Crystal & Symmetry & Method & Plasma frequency [eV] & √⟨v_F²⟩ [×10⁵ m/s] & ρ0 × λ [×10⁻¹⁶ Ω m²] & Lowest free-carrier plasma energy [eV] & ωp,max [eV] & Resistivity–mean free path product along the best axis [×10⁻¹⁶ Ω m²] \\
\hline
Ni₃Al₂Si & Cmmm, No. 65 & r²SCAN & 5.54 & 6.21 & 11.1 & 4.32 & 6.83 & 8.37 \\